First-principles data

We ran DFT-LDA on IrCuAl in F-43m (remark: without LO-TO splitting) and found that its top optical phonon is 295 cm⁻¹.